Calculated properties

At the hybrid DFT (HSE06) level, the O self-interstitial adjacent to an Y substitutional on Al in α-alumina [R-3c] (charge +1, spin 1/2, about C1 symmetry, nucleus: O with 1 O at 1.32 Å, 2 Al at 1.90 to 2.09 Å and 1 Y at 2.44 Å, 1.32 Å from the atom with the most spin) shows a net p spin on the atom (in its PAW sphere) of 0.240 electrons. According to hybrid DFT (HSE06), Cu in an interstitial position adjacent to a Mg substitutional on Hf in baddeleyite-type hafnium oxide (charge +2, spin 1/2, about C1 symmetry, nucleus: O with 1 Cu at 1.81 Å, 2 Hf at 2.17 to 2.27 Å and 1 Mg at 2.23 Å, 2.71 Å from the atom with the most spin) has a net p spin on the atom (in its PAW sphere) of 0.042 electrons. At the hybrid DFT (HSE06) level, a W substitutional on Hf adjacent to a F substitutional on O in ordered Hf0.5Zr0.5O2 [Pc] (polar orthorhombic phase, Hf and Zr in alternate (001) planes, charge 0, spin 3/2, on the O site with 2 Hf and 1 Zr at a mean 2.11 Å, about C1 symmetry, nucleus: O with 1 Hf at 2.04 Å and 2 Zr at 2.04 to 2.15 Å, 2.8 Å from the atom with the most spin) shows a net p spin on the atom (in its PAW sphere) of 0.012 electrons. At the hybrid DFT (HSE06) level, Mg on B's site next to a vacancy of B in BN [F-43m] (charge -1, spin 1/2, about C1 symmetry, nucleus: N with 3 B at 1.51 to 1.53 Å, with the most spin) (remark: the ground state is unsure) shows a net p spin on the atom (in its PAW sphere) of 0.436 electrons.